We ran PBEsol on polar orthorhombic (Pca21) ZrO2 with Y on 6.25% of the cation sites, Si on 3.12% of the cation sites and compensating vacancies on 1.56% of the O sites (stress-free, one quasi-random Zr29Y2SiO63 cell, uniform polarization reversal through the tetragonal structure) (remark: the same calculation in r2SCAN+rVV10 missed its lab check; real films switch at far lower fields) and found that its intrinsic coercive field from the maximum slope of the switching path, forward is 12.3 MV/cm and its Ec (intrinsic, max. path slope, backward) is 10.2 MV/cm. When the polar Pca2₁ phase of HfO2 with 3.12 cat.% Al and F on 1.56% of anion sites (fully relaxed at zero stress, one Hf31AlO63F special quasirandom structure, uniform switching path that exchanges the polar and spacer layers) is calculated with r2SCAN+rVV10 (remark: this method missed its lab check; real films switch at far lower fields), the intrinsic coercive field from the maximum slope of the switching path, forward is 15.1 MV/cm and the Ec (intrinsic, max. path slope, backward) is 13.1 MV/cm. When polar orthorhombic (Pca21) Hf0.5Zr0.5O2 with Ca on 3.12% of the cation sites and compensating vacancies on 1.56% of the O sites ((001) film at -2% biaxial strain, one quasi-random Zr16Hf15CaO63 cell, uniform polarization reversal with oxygen crossing the cation planes, through Pbcm) is calculated with r2SCAN+rVV10 (remark: this method missed its lab check; real films switch at far lower fields), the intrinsic coercive field from the maximum slope of the switching path, forward is 19.0 MV/cm and the Ec (intrinsic, max. path slope, backward) is 19.7 MV/cm. When HfO2 in the polar orthorhombic Pca2_1 phase ((111) film at 0% in-plane biaxial strain, single-domain switching, polar and nonpolar (spacer) layers trading places) is calculated with PBEsol (remark: the same calculation in r2SCAN+rVV10 missed its lab check; another path to the same state is lower; real films switch at far lower fields), the intrinsic coercive field from the maximum slope of the switching path, forward is 16.7 MV/cm and the Ec (intrinsic, max. path slope, backward) is 16.5 MV/cm. When charge-compensated La/Ge co-doped polar orthorhombic ZrO2 (Pca2_1) with La on 6.25% and Ge on 3.12% of cation sites and vacancies on 1.56% of O sites (σ = 0, Zr29La2GeO63 SQS (one configuration), homogeneous P reversal through P4_2/nmc) is calculated with r2SCAN (remark: the same calculation in r2SCAN+rVV10 missed its lab check; probably an upper bound; real films switch at far lower fields), the intrinsic coercive field from the maximum slope of the switching path, forward is 6.9 MV/cm and the Ec (intrinsic, max. path slope, backward) is 4.5 MV/cm. When polar orthorhombic (Pca21) HfO2 with Ce on 3.12% of the cation sites (fully relaxed at zero stress, one Hf31CeO64 special quasirandom structure, uniform switching path that exchanges the polar and spacer layers) is calculated with PBEsol (remark: the same calculation in r2SCAN+rVV10 missed its lab check; another path to the same state is lower; real films switch at far lower fields), the intrinsic coercive field from the maximum slope of the switching path, forward is 16.5 MV/cm and the Ec (intrinsic, max. path slope, backward) is 16.5 MV/cm. When Gd-doped polar orthorhombic Hf0.5Zr0.5O2 (Pca2₁) with Gd on 6.25% of cation sites and charge-compensating vacancies on 1.56% of O sites (biaxially strained (-3%) (111) film, single Hf15Zr15Gd2O63 SQS, coherent polarization reversal, O-crossing path through Pbcm (cation planes traversed)) is calculated with LDA (remark: the same calculation in r2SCAN+rVV10 missed its lab check; real films switch at far lower fields), the intrinsic coercive field from the maximum slope of the switching path, forward is 13.3 MV/cm and the Ec (intrinsic, max. path slope, backward) is 13.5 MV/cm. When wurtzite ZnO with Mg on 33.3% of the cation sites ((0001) film at +1% biaxial strain, one quasi-random Zn32Mg16O48 cell, uniform polarization reversal through the layered hexagonal structure) is calculated with PBEsol (remark: the same calculation in r2SCAN+rVV10 missed its lab check; real films switch at far lower fields), the intrinsic coercive field from the maximum slope of the switching path, forward is 18.5 MV/cm and the Ec (intrinsic, max. path slope, backward) is 18.6 MV/cm. We ran LDA on ZrO2 in the polar orthorhombic Pca2_1 phase (biaxial strain -3% in the (001) film plane, domain-wall-free polarization switching through the t-phase) (remark: the same calculation in r2SCAN+rVV10 missed its lab check; real films switch at far lower fields) and found that its intrinsic coercive field from the maximum slope of the switching path, forward is 12.1 MV/cm and its Ec (intrinsic, max. path slope, backward) is 12.1 MV/cm. We ran LDA on wurtzite-type AlN with yttrium substituted on 16.7% of the cation sites (-1% biaxially strained (0001) film, disorder represented by a single Al40Y8N48 SQS, concerted polarization flip through the flat-layered hexagonal structure) (remark: the same calculation in r2SCAN+rVV10 missed its lab check; real films switch at far lower fields) and found that its intrinsic coercive field from the maximum slope of the switching path, forward is 35.9 MV/cm and its Ec (intrinsic, max. path slope, backward) is 35.4 MV/cm. When polar orthorhombic (Pca21) HfO2 with In on 3.12% of the cation sites and Nb on 3.12% of the cation sites (stress-free, one quasi-random Hf30InNbO64 cell, uniform polarization reversal with oxygen crossing the cation planes, through Pbcm) is calculated with LDA (remark: the same calculation in r2SCAN+rVV10 missed its lab check; real films switch at far lower fields), the intrinsic coercive field from the maximum slope of the switching path, forward is 19.4 MV/cm and the Ec (intrinsic, max. path slope, backward) is 20.4 MV/cm. When polar orthorhombic (Pca21) HfO2 with Ti on 12.5% of the cation sites (σ = 0, Hf28Ti4O64 SQS (one configuration), homogeneous P reversal through P4_2/nmc) is calculated with r2SCAN+rVV10 (remark: this method missed its lab check; the tetragonal structure is distorted; real films switch at far lower fields), the intrinsic coercive field from the maximum slope of the switching path, forward is 9.6 MV/cm and the Ec (intrinsic, max. path slope, backward) is 17.5 MV/cm. We ran r2SCAN on polar orthorhombic (Pca21) Hf0.5Zr0.5O2 with Gd on 6.25% of the cation sites, Ge on 3.12% of the cation sites and compensating vacancies on 1.56% of the O sites (stress-free, one quasi-random Zr15Hf14Gd2GeO63 cell, uniform polarization reversal with oxygen crossing the cation planes, through Pbcm) (remark: the same calculation in r2SCAN+rVV10 missed its lab check; real films switch at far lower fields) and found that its intrinsic coercive field from the maximum slope of the switching path, forward is 17.8 MV/cm and its Ec (intrinsic, max. path slope, backward) is 23.6 MV/cm. When polar orthorhombic (Pca21) HfO2 with Ce on 6.25% of the cation sites (ε = -1% (biaxial), (001) film, Hf30Ce2O64 SQS supercell, uniform P reversal, spacer and polar layers trading places) is calculated with LDA (remark: the same calculation in r2SCAN+rVV10 missed its lab check; real films switch at far lower fields), the intrinsic coercive field from the maximum slope of the switching path, forward is 16.1 MV/cm and the Ec (intrinsic, max. path slope, backward) is 16.1 MV/cm. We ran r2SCAN on polar orthorhombic (Pca21) Hf0.5Zr0.5O2 with Ge on 3.12% of the cation sites (fully relaxed at zero stress, one Zr16Hf15GeO64 special quasirandom structure, uniform switching path that exchanges the polar and spacer layers) (remark: the same calculation in r2SCAN+rVV10 missed its lab check; another path to the same state is lower; real films switch at far lower fields) and found that its intrinsic coercive field from the maximum slope of the switching path, forward is 11.4 MV/cm and its Ec (intrinsic, max. path slope, backward) is 11.3 MV/cm. When polar orthorhombic (Pca21) Hf0.5Zr0.5O2 with Ti on 6.25% of the cation sites (film orientation (001), biaxial strain -2%, one Hf15Zr15Ti2O64 SQS, switching path: uniform, via tetragonal) is calculated with PBEsol (remark: the same calculation in r2SCAN+rVV10 missed its lab check; real films switch at far lower fields), the intrinsic coercive field from the maximum slope of the switching path, forward is 13.9 MV/cm and the Ec (intrinsic, max. path slope, backward) is 15.4 MV/cm. When Al,Ta-codoped polar orthorhombic ZrO2 (Pca2₁) with 6.25% Al and 6.25% Ta on the cation sites (stress-free, single Zr28Al2Ta2O64 special quasirandom structure, collective polarization reversal through the Pbcm intermediate with oxygen crossing the cation planes) is calculated with r2SCAN+rVV10 (remark: this method missed its lab check; real films switch at far lower fields), the intrinsic coercive field from the maximum slope of the switching path, forward is 14.0 MV/cm and the Ec (intrinsic, max. path slope, backward) is 15.0 MV/cm. When Co-doped polar orthorhombic HfO2 (Pca2₁) with Co on 6.25% of cation sites and charge-compensating vacancies on 3.12% of O sites (stress-free, single Hf30Co2O62 special quasirandom structure, collective polarization reversal through the Pbcm intermediate with oxygen crossing the cation planes) is calculated with LDA (remark: the same calculation in r2SCAN+rVV10 missed its lab check; real films switch at far lower fields), the intrinsic coercive field from the maximum slope of the switching path, forward is 16.7 MV/cm and the Ec (intrinsic, max. path slope, backward) is 16.8 MV/cm. We ran r2SCAN+rVV10 on wurtzite GaN with B on 16.7% of the cation sites ((0001) film at +2% biaxial strain, one quasi-random Ga40B8N48 cell, uniform polarization reversal through the layered hexagonal structure) (remark: this method missed its lab check; real films switch at far lower fields) and found that its intrinsic coercive field from the maximum slope of the switching path, forward is 36.4 MV/cm and its Ec (intrinsic, max. path slope, backward) is 35.8 MV/cm. When wurtzite AlN with Gd on 8.33% of the cation sites ((0001) film at 0% biaxial strain, one quasi-random Al44Gd4N48 cell, uniform polarization reversal through the layered hexagonal structure) is calculated with PBEsol (remark: the same calculation in r2SCAN+rVV10 missed its lab check; real films switch at far lower fields), the intrinsic coercive field from the maximum slope of the switching path, forward is 32.3 MV/cm and the Ec (intrinsic, max. path slope, backward) is 32.3 MV/cm. When Y-doped polar orthorhombic Hf0.5Zr0.5O2 (Pca2₁) with Y on 6.25% of cation sites and charge-compensating vacancies on 1.56% of O sites (biaxially strained (+2%) (111) film, single Hf15Zr15Y2O63 SQS, coherent polarization reversal, O-crossing path through Pbcm (cation planes traversed)) is calculated with r2SCAN+rVV10 (remark: this method missed its lab check; real films switch at far lower fields), the intrinsic coercive field from the maximum slope of the switching path, forward is 18.6 MV/cm and the Ec (intrinsic, max. path slope, backward) is 17.1 MV/cm. When polar orthorhombic (Pca21) Hf0.5Zr0.5O2 with Ge on 6.25% of the cation sites (ε = -1% (biaxial), (111) film, Hf15Zr15Ge2O64 SQS supercell, uniform P reversal, spacer and polar layers trading places) is calculated with LDA (remark: the same calculation in r2SCAN+rVV10 missed its lab check; real films switch at far lower fields), the intrinsic coercive field from the maximum slope of the switching path, forward is 8.8 MV/cm and the Ec (intrinsic, max. path slope, backward) is 8.8 MV/cm. When Be-doped polar orthorhombic Hf0.5Zr0.5O2 (Pca2₁) with Be on 3.12% of cation sites and charge-compensating vacancies on 1.56% of O sites (σ = 0, Zr16Hf15BeO63 SQS (one configuration), homogeneous P reversal through P4_2/nmc) is calculated with LDA (remark: the same calculation in r2SCAN+rVV10 missed its lab check; real films switch at far lower fields), the intrinsic coercive field from the maximum slope of the switching path, forward is 12.3 MV/cm and the Ec (intrinsic, max. path slope, backward) is 9.3 MV/cm. When wurtzite-type Ga0.75Sc0.25N with boron substituted on 4.17% of the cation sites (0 GPa, one Ga34Sc12B2N48 quasirandom supercell, spatially uniform +P to −P switching through P6_3/mmc) is calculated with PBEsol (remark: the same calculation in r2SCAN+rVV10 missed its lab check; real films switch at far lower fields), the intrinsic coercive field from the maximum slope of the switching path, forward is 21.7 MV/cm and the Ec (intrinsic, max. path slope, backward) is 21.8 MV/cm.